Simulation summary

amorphous ternary oxide containing gallium and zinc in a mole ratio of 5 to 1, Ga atom (neighbours O at 1.85, 1.88 and 1.89 Å; H at 1.56 Å; nearest metal Ga at 2.92 Å; 1.56 Å from the defect) at interstitial H (charge -1; as H on metal; nearest metals Ga at 1.6 Å, Ga at 2.6 Å, Ga at 2.7 Å, Ga at 2.8 Å and Zn at 2.9 Å) | LAK ΔSCF on r²SCAN geometries (remark: not checked against measurements; a learned potential made the glass; usually not the lowest form at this charge; without the cell's charged background, about 0.2 eV higher per unit of positive charge) | Ga 2p BE shift vs. mean Ga BE of the defect-free film 0.16 eV
a-InGaZnO4 at a low density of 5.24 g/cm³, Ga atom (with a share of the trapped electrons; neighbours O at 1.88, 1.90 and 1.91 Å; nearest metal Ga at 2.56 Å; 1.63 Å from the defect) at an O vacancy with one H 2.8 Å away (charge -1; as H on metal; the missing O was bonded to 2 Ga and 2 Zn; the metals nearest to the vacant site are Ga at 1.5 Å, Ga at 1.6 Å, Zn at 2.5 Å, Zn at 2.8 Å and Ga at 3.6 Å) | LAK ΔSCF on r²SCAN geometries (remark: not checked against measurements; a learned potential made the glass; metals trap two of the electrons, and in HSE06 such forms are almost never as stable as charge +1; without the cell's charged background, about 0.2 eV higher per unit of positive charge) | Ga 2p BE shift vs. mean Ga BE of the defect-free film -0.39 eV
glassy Ga2O3, Ga atom (neighbours O at 1.83, 1.84 and 1.92 Å; H at 1.60 Å; nearest metal Ga at 3.06 Å; 1.6 Å from the defect) at an O vacancy holding two H (charge +2; as one H on metal and a hydroxyl; the missing O was bonded to 3 Ga; nearest metals Ga at 1.9 Å, Ga at 2.3 Å, Ga at 2.5 Å, Ga at 2.7 Å and Ga at 2.9 Å) | r²SCAN ΔSCF (remark: not checked against measurements; a learned potential made the glass; without the cell's charged background, about 0.2 eV higher per unit of positive charge) | Ga 2p BE shift vs. mean Ga BE of the defect-free film -0.34 eV
a-InGaZnO (In:Ga:Zn = 2:3:1), Ga atom (neighbours O at 1.86, 1.87 and 1.87 Å; H at 1.64 Å; nearest metal Ga at 3.01 Å; 1.64 Å from the defect) at interstitial H (charge -1; as H on metal; nearest metals Ga at 1.6 Å, In at 1.9 Å, Ga at 2.9 Å, In at 3.3 Å and Ga at 3.4 Å) | HSE06 ΔSCF on r²SCAN geometries (remark: not checked against measurements; a learned potential made the glass; usually not the lowest form at this charge; includes a lasting rearrangement of the glass; without the cell's charged background, about 0.2 eV higher per unit of positive charge) | Ga 2p BE shift vs. mean Ga BE of the defect-free film 0.07 eV
Al2O3 on In3GaZn2O8 (both amorphous), Ga atom (bonded to 4 O at 1.86 to 1.89 Å; 2.9 Å from the defect's centre; 1.2 Å into the amorphous In3GaZn2O8 from the interface) at an O vacancy (charge +2; 1.1 Å into the amorphous In3GaZn2O8 from the interface) in a stack | PBEsol ΔSCF on HSE06 geometries (remark: atoms' shifts narrowly missed their lab check; one small model of the interface; includes a wider rearrangement of the stack) | Ga 2p core-level shift with respect to the mean binding energy in the interior of a-In3GaZn2O8 without the defect 0.86 eV | initial-state component of the Ga 2p binding-energy shift, referenced to the average peak position inside the pristine a-In3GaZn2O8 0.75 eV | final-state shift ΔE_FS(Ga 2p) vs. the mean line inside a-In3GaZn2O8 without the defect 0.11 eV
a-InGaZnO (In:Ga:Zn = 1:3:2), Ga atom (with a share of the trapped electrons; neighbours O at 1.86, 1.87 and 1.89 Å; nearest metal In at 2.54 Å; 3.36 Å from the defect) at interstitial H (charge -1; as a hydroxyl; nearest metals Ga at 2.4 Å, Ga at 2.7 Å, Ga at 2.7 Å, In at 2.7 Å and In at 2.8 Å) | LAK ΔSCF on r²SCAN geometries (remark: not checked against measurements; a learned potential made the glass; metals trap two of the electrons, and in HSE06 such forms are almost never as stable as charge +1; without the cell's charged background, about 0.2 eV higher per unit of positive charge) | Ga 2p BE shift vs. mean Ga BE of the defect-free film -0.37 eV
HfO2 on InGa3Zn2O8 (both amorphous), Ga atom (bonded to 5 O at 1.84 to 2.08 Å; 2.5 Å from the defect's centre; 5.7 Å into the amorphous InGa3Zn2O8 from the other interface) at an O vacancy with added 2 H (charge +4; 6.2 Å into the amorphous InGa3Zn2O8 from the interface) in a stack | r²SCAN ΔSCF on HSE06 geometries (remark: atoms' shifts narrowly missed their lab check; one small model of the interface; includes a wider rearrangement of the stack; atoms move off their sites; the passivant doesn't stay bonded at the defect) | Ga 2p core-level shift with respect to the mean binding energy in the interior of a-InGa3Zn2O8 without the defect 0.56 eV
amorphous ternary oxide containing indium and gallium in a mole ratio of 1 to 5, metal with a share of the trapped electrons at an O vacancy holding one H (charge -1; with two electrons trapped on metals) | LAK ΔSCF on r²SCAN geometries (remark: not checked against measurements; a learned potential made the glass; without the cell's charged background, about 0.2 eV higher per unit of positive charge; some sites may ionize in a larger cell; some sites aren't minima in HSE06; some sites include a lasting rearrangement of the glass; most sites are probably less stable than at charge +1) | Ga 2p BE shift vs. the defect-free film's Ga mean (average of 42 Ga sites) -0.64 eV | lowest Ga 2p binding energy shift among 42 Ga sites with respect to the Ga average in the defect-free film -1.52 eV | highest Ga 2p core-level shift among 42 Ga sites, relative to the mean Ga 2p binding energy of the defect-free film -0.16 eV | Ga 2p BE shift vs. the defect-free film's Ga mean (average of the 25 sites with 3 O as bonded neighbors) -0.65 eV | chemical shift of the Ga 2p binding energy with respect to its average in the defect-free film, averaged over the 9 Ga atoms bound to 3 O and 1 H -0.68 eV | Ga 2p BE shift vs. the defect-free film's Ga mean (average of the 6 sites with 4 O as bonded neighbors) -0.56 eV
a-InGaZnO (In:Ga:Zn = 1:2:1), Ga atom (neighbours O at 1.95, 1.95, 1.97 and 2.11 Å; H at 1.58 Å; nearest metal Zn at 2.87 Å; 1.58 Å from the defect) at an O vacancy holding two H (charge 0; as two H on metals; the missing O was bonded to 1 In, 1 Ga and 1 Zn; nearest metals Zn at 1.8 Å, Ga at 2.1 Å, In at 2.6 Å, Ga at 3.1 Å and Ga at 3.2 Å) | LAK ΔSCF on r²SCAN geometries (remark: not checked against measurements; a learned potential made the glass) | Ga 2p BE shift vs. mean Ga BE of the defect-free film 0.08 eV
a-InGaZnO (In:Ga:Zn = 1:3:6), Ga atom (neighbours O at 1.86, 1.88, 1.93 and 2.17 Å; H at 1.63 Å; nearest metal Zn at 2.89 Å; 1.63 Å from the defect) at an O vacancy holding one H (charge -1; as H on metal; the missing O was bonded to 1 In, 1 Ga and 2 Zn; nearest metals Zn at 1.6 Å, Zn at 1.8 Å, Ga at 2.2 Å, In at 2.3 Å and Zn at 2.6 Å) | HSE06 ΔSCF on r²SCAN geometries (remark: not checked against measurements; a learned potential made the glass; it may ionize in a larger cell; metals trap two of the electrons, and in HSE06 such forms are almost never as stable as charge +1; without the cell's charged background, about 0.2 eV higher per unit of positive charge) | Ga 2p BE shift vs. mean Ga BE of the defect-free film -0.38 eV
amorphous ternary oxide containing gallium and zinc in a mole ratio of 2 to 1, Ga atom (neighbours O at 1.82, 1.83 and 1.86 Å; H at 1.60 Å; nearest metal Ga at 2.95 Å; 1.6 Å from the defect) at an O vacancy holding two H (charge 0; as two H on metals; the missing O was bonded to 2 Ga and 1 Zn; nearest metals Ga at 1.7 Å, Ga at 1.9 Å, Zn at 2.0 Å, Zn at 3.0 Å and Ga at 3.1 Å) | HSE06 ΔSCF on r²SCAN geometries (remark: not checked against measurements; a learned potential made the glass) | Ga 2p BE shift vs. mean Ga BE of the defect-free film -0.08 eV
amorphous ternary oxide containing gallium and zinc in a mole ratio of 1 to 2, Ga atom (neighbours O at 1.74, 1.76 and 1.79 Å; nearest metal Zn at 3.02 Å; 2.45 Å from the defect) at an O vacancy (charge +2; the missing O was bonded to 1 Ga and 2 Zn; nearest metals Zn at 2.4 Å, Ga at 2.4 Å, Zn at 3.0 Å, Zn at 3.2 Å and Zn at 3.5 Å) | LAK ΔSCF on r²SCAN geometries (remark: not checked against measurements; a learned potential made the glass; without the cell's charged background, about 0.2 eV higher per unit of positive charge) | Ga 2p BE shift vs. mean Ga BE of the defect-free film 0.67 eV
GaP (gallium phosphide), Vac_Ga–H_i center, charge -2, atom: Ga with 4 P at 2.31 to 2.39 Å, 3.8 Å from the defect | HSE06 ΔSCF on r²SCAN geometries (remark: such values missed their lab check, which had only other elements; one k-point can split like atoms by about 0.3 eV) | ΔBE(Ga 2p) vs. defect-free bulk -0.77 eV
amorphous Ga-Zn oxide (Ga:Zn = 1:1), Ga atom (with a share of the trapped electrons; neighbours O at 1.86, 1.92 and 1.96 Å; nearest metal Zn at 2.44 Å; 3.38 Å from the defect) at interstitial H (charge -1; as a hydroxyl; nearest metals Zn at 2.2 Å, Zn at 2.3 Å, Ga at 2.4 Å, Ga at 2.5 Å and Zn at 2.6 Å) | r²SCAN ΔSCF (remark: not checked against measurements; a learned potential made the glass; metals trap two of the electrons; includes a lasting rearrangement of the glass; without the cell's charged background, about 0.2 eV higher per unit of positive charge) | Ga 2p BE shift vs. mean Ga BE of the defect-free film -0.43 eV